Simulation summary

TiCuGa (space group P6_3/mmc, #194) was studied in r²SCAN, where its highest spin moment in any atom-centred sphere equals 0.54 μB.

Within HSE, SrGdAuSe3 (space group Cmcm) is found to have a calculated band gap of 1.96 eV.

Zr8FeGa2 (space group C2/m) was studied in r²SCAN, where its mean Bader atomic volume of zirconium equals 19.4 Å^3, its mean Bader atomic volume of iron equals 23.0 Å^3 and its mean Bader atomic volume of gallium equals 24.8 Å^3.

C18H18AuN6NaO2S6 (space group P-1) was studied in r2SCAN+rVV10, where its mean Bader effective charge QB of Na equals 0.89 e, its mean Bader effective charge QB of Au equals 0.38 e, its mean Bader effective charge QB of C equals 0.33 e, its mean Bader effective charge QB of O equals -1.27 e, its mean Bader effective charge QB of N equals -1.35 e and its mean Bader effective charge QB of H equals 0.06 e.

Within r²SCAN, MgZr2Rh4Zn (space group R-3m, #166) is found to have a real part of the relative permittivity at 633 nm of -1.9 and an imaginary part of the dielectric function at 633 nm of 11.

Sr3ThTe7 (space group Imm2, #44) was studied in r2SCAN+rVV10, where its formation energy equals -1.45 eV/atom.

HfZr3Pt2 (space group P4mm, #99) was studied in r²SCAN, where its unscreened plasma energy of the conduction electrons equals 4.95 eV, its smallest eigenvalue of the unscreened plasma frequency tensor equals 4.48 eV, its energy of the lowest-lying plasmon equals 12.77 eV, its negative of the ratio of the real to the imaginary part of the permittivity at 633 nm equals 0.14, its αs (opaque sample) equals 38 % and its visible light transmittance of a 10 nm film equals 19 %.

Zr3IrAu2Zn3 (space group P-62m, #189) was studied in r²SCAN, where its magnitude of the Zn quadrupole coupling constant equals 4.45 MHz and its Zn NQR frequency ν_NQR (highest line) equals 1.21 MHz.

Within r²SCAN, UNiRuPt (space group Pmmm) is found to have a dNN(Ni–Pt) of 2.72 angstrom and a dNN(U–Ru) of 2.72 angstrom.

Y3Sc3RuTe2 (space group P-62m) was studied in r²SCAN, where its log-log slope of magnetic moment versus volume equals 4.24 and its bulk modulus (K) equals 67.9 GPa.

BaCeP2 (space group R-3m, #166) was studied in r2SCAN+rVV10, where its 5p-projected electron count per Ba site in the occupied bands equals 6.0, its occupied Ba 5p band center relative to the valence band maximum equals -12.51 eV, its 5d-projected electron count per Ce site in the occupied bands equals 2.3, its 4f-projected electron count per Ce site in the occupied bands equals 1.0, its occupied Ce 4f band center relative to the valence band maximum equals -0.41 eV and its 3p-projected electron count per P site in the occupied bands equals 4.1.

Within r²SCAN, TlBa2YO5 (space group Cmc2_1, #36) is found to have an electron effective mass for density of states calculations of 0.39 m0, a conduction-band effective DOS at room temperature of 6.2e+18 per cm³, an energy of the next conduction band above the lowest one of 0.87 eV, a mh* of 5.4 m0, a hole density-of-states effective mass of 4.6 m0 and an effective density of states in the valence band at room temperature of 2.5e+20 per cm³.

K2SrPuO4 (space group P2/m, #10) was studied in HSE, where its calculated band gap equals 3.36 eV.

Within r²SCAN, V2WIr5 (space group Pbam) is found to have an interband contribution to ε2 at 3 eV of 30 and an interband contribution to ε2 at 5 eV of 10.

Within r²SCAN, YPtGa2Al4 (space group P4/mmm, #123) is found to have a reflectance at 450 nm of 51 %, a reflectance at 550 nm of 53 %, a reflectance at 633 nm of 56 % and a reflectance at 650 nm of 56 %.

Within r²SCAN, La4RhAu3 (space group Pmm2, #25) is found to have an elastic modulus c44 of 28.3 GPa, an elastic modulus c55 of 9.1 GPa and an elastic modulus c66 of 21.1 GPa.

Within HSE, Ba2CuAu6In (space group C2/m, #12) is found to have a calculated band gap of 0.00 eV.

Within r²SCAN, Tb2BiO2 (space group I4/mmm, #139) (remark: metallic, and in good metals electrons carry most of the heat) is found to have a Pugh's ratio B/G of 2.09, a P-wave velocity VP of 3.72 km s⁻¹, a vt of 2.01 km s⁻¹, an average acoustic velocity of 2.25 km s⁻¹, a characteristic Debye temperature Θ of 245 K and a minimum lattice thermal conductivity of 0.58 W m⁻¹ K⁻¹.

PdF5 (space group C2/c, #15) was studied in r2SCAN+rVV10, where its Pugh's ratio B/G equals 1.68, its P-wave velocity VP equals 3.36 km s⁻¹, its vt equals 1.93 km s⁻¹, its average acoustic velocity equals 2.15 km s⁻¹, its characteristic Debye temperature Θ equals 279 K and its minimum lattice thermal conductivity equals 0.76 W m⁻¹ K⁻¹.

K2TlAsF6 (space group P1, #1) was studied in r²SCAN, where its hole eff. mass (8° from c) equals 1.3 m0, its hole effective mass at 7 degrees from the crystallographic a direction equals 1.5 m0 and its hole effective mass at 10° from the normal to the ac plane equals 5.2 m0.

Within r²SCAN, Sc4Ni3Cu (space group P4/mmm, #123) (remark: metallic, and in good metals electrons carry most of the heat) is found to have a Pugh's ratio B/G of 2.32, a P-wave velocity VP of 5.66 km s⁻¹, a vt of 2.96 km s⁻¹, an average acoustic velocity of 3.31 km s⁻¹, a characteristic Debye temperature Θ of 392 K and a minimum lattice thermal conductivity of 1.0 W m⁻¹ K⁻¹.

Within r2SCAN+rVV10, K2Pm2ZrS6 (space group C2/m, #12) is found to have a mean Bader atomic volume of potassium of 21.7 Å^3, a mean Bader atomic volume of promethium of 18.3 Å^3, a mean Bader atomic volume of zirconium of 12.7 Å^3 and a mean Bader atomic volume of sulfur of 34.0 Å^3.

Within r²SCAN, Sn(AsO4)(OH) (space group P-1, #2) is found to have a hole mass mh at 25 degrees from [111] of 1.9 m0, a hole mass mh at 9 degrees from [1−1−1] of 3.3 m0 and a hole mass mh at 10 degrees from [1−11] of 4.2 m0.

Ca3SiN3H (space group C2/c) was studied in r²SCAN, where its formation energy equals -1.25 eV/atom.